Calculated properties

1. sodium cobalt oxide (NaCoO2) in I-42d: r²SCAN+U density ρ 3.56 g/cc, decomposition energy (negative if stable) 145 meV atom⁻¹
2. LuRhF6 in R-3: r²SCAN density ρ 5.70 g/cc, decomposition energy (negative if stable) 56 meV atom⁻¹, E_coh 4.93 eV atom⁻¹
3. zirconium nitride iodide (ZrNI) in R-3m: r²SCAN+rVV10 density ρ 6.07 g/cc, decomposition energy (negative if stable) 16 meV atom⁻¹, E_coh 5.70 eV atom⁻¹ [experiment: ZrNI (FeOCl type, Pmmn): density 5.31 g/cm³ (X-ray density, X-ray powder diffraction)]
4. Mg2SnCl6 in P-31m: vdW-DF-cx density ρ 2.74 g/cc, decomposition energy (negative if stable) 42 meV atom⁻¹